Calculated properties

At the DFT-r2SCAN level, the tungsten–carbon complex (WIn–CO) in bixbyite In2O3 (net charge +1, at the In lattice position having 6 O atoms 2.13 to 2.23 Å away) (remark: such values missed their lab check, which had only other elements) shows an In 3d initial-state CLS (binding-energy scale, perfect-crystal reference) of one atom at a distance of 2.7 Å from the defect centre of 0.46 eV, an In 3d initial-state CLS (binding-energy scale, perfect-crystal reference) of one atom at a distance of 2.9 Å from the defect centre of 0.29 eV, an In 3d initial-state CLS (binding-energy scale, perfect-crystal reference) of one atom at a distance of 3.0 Å from the defect centre of 0.19 eV, an In 3d initial-state CLS (binding-energy scale, perfect-crystal reference) of one atom at a distance of 3.7 Å from the defect centre of 0.50 eV, an In 3d initial-state CLS (binding-energy scale, perfect-crystal reference) of one atom at a distance of 3.9 Å from the defect centre of 0.48 eV and an In 3d initial-state CLS (binding-energy scale, perfect-crystal reference) of one atom at a distance of 4.3 Å from the defect centre of 0.47 eV.